DFT results

Crystal, Case, Theory, Shortest bond length from Pd to the ligand's amine N [Å], Longest bond length from Pd to the ligand's amine N [Å], Shortest bond length from Pd to water [Å], Longest bond length from Pd to water [Å]
[Pd(NH2OH)2(H2O)2]²⁺(aq), "square planar, singlet, ligand bound by 2 amine N, protonated at O on N ×2; ligand, in any protonation state: hydroxylamine", B3LYP-D4/C-PCM with no outer waters, 2.017, 2.026, 2.087, 2.096